Simulation summary

TlYbSe2 (space group P63/mmc) | PET-OMat-S (machine-learned potential) | wavenumber of the lowest-lying optical phonon at the Brillouin zone centre (negative if imaginary): 28.60 cm-1
SrPtGa2Si (space group I4mm), at 10 GPa | r²SCAN | volume per atom: 18 Å3/atom
LiScSeTe (space group R3m) | PET-OMat-S+D3(BJ) (machine-learned potential) (remark: without LO-TO splitting) | highest-frequency Γ mode without LO–TO splitting: 375 cm-1
Al3AsS3 (space group Cm) | r²SCAN (remark: doubtful) | hole effective mass (harmonic mean over directions): 0.658 m_0
Cu5Fe (space group Cmmm) | BLYP | near-Fermi-level density of states (DOS, window half-width ≈ 0.2 eV): 0.793 states/eV per atom | spin polarisation of the electronic states near the Fermi level: -66.28 % | maximum site-projected spin moment: 2.582 μB
Au2AlGaO4 (space group R-3m) | LDA | wavenumber of the lowest-lying optical phonon at the Brillouin zone centre (negative if imaginary): 57.79 cm-1
Ni7Pd2 (space group P-62m) | PBEsol | K0: 210 GPa
alpha-Na2UO4 | DD-RSH-CAM | computed minimum direct energy gap: 6.050 eV